DFT-HSE06 gives Te(As) (next to 1 Al and 3 Ga) in ordered Ga0.625Al0.375As (P-4m2) (1/32 substitution) (remark: doubtful: the k-mesh, or the interpolation on it, may be too coarse) a theoretical largest energy gap near the Fermi level of 1.679 eV.
DFT-HSE06 gives Cl2I2In2RbTl (P2/m) an elastic Debye temperature θ_D of 111.4 K.
DFT-HSE06 predicts that a (11-20) slab of intermetallic BaCa2Mg2In2 (R-3m) (12.7 Å thin film) has an electron work function of 3.36 eV.
r²SCAN+rVV10 predicts that Ag(Cd) in nickel cadmium fluoride (NiCdF6) (R-3) (1/4 substitution) has a net spin magnetic moment per cell of 1 Bohr magnetons and a maximum local spin moment of 0.629 Bohr magnetons.
MACE-MPA-0 (machine-learned potential) predicts that tantalum niobium chromium nitride (TaNb2CrN2) (P4/nmm) has a ΔH_f of -0.74 eV atom⁻¹.
DFT (LDA) predicts that Sc(Ru)⁰ in intermetallic Sc3RuAl2 (P4/mmm) (vs. pure elements, 24 atoms/cell) (remark: doubtful: it includes the strain energy of another functional's geometry) has a ΔE_f of 1.88 eV.
DFT-r2SCAN predicts that a neutral Ti-on-Ru antisite (next to 3 Ta and 5 Ti) in Ti4TaRu3Cu2 (Cm) (30-atom cell) has an average nearest-neighbor outward relaxation at the defect site of 0.020 Å and a maximum atomic displacement in the host lattice of 0.080 Å.
DFT-HSE06 predicts that a (010) slab of C2NY6 (C2/m) (5.3 Å thin film) has a near-Fermi-level density of states (DOS, window half-width ≈ 0.2 eV) of 0.696 states/eV per atom.
DFT-PBEsol predicts that Pb substituting for V in Mg2VO4 (Fd-3m) (1 in 4) has a lattice parameter along the a axis of 8.499 Å, a mean dopant-site bond length (CN = 4) of 2.172 Å and a relative change in volume per atom of 6.293 %.
DFT-PBEsol gives a (10-11) slab of intermetallic V7W6 (R-3m) (4.2 Å thin film) a surface energy of 3.28 J m⁻².
rVV10 predicts that an ultrathin sheet of PPdS (Pbcn) (1 monolayer) has a conduction band minimum below the vacuum level of 4.79 eV.
DFT-r2SCAN predicts that tantalum tungsten boride (TaW3B4) (Cm) has a ΔH_f of -0.49 eV atom⁻¹.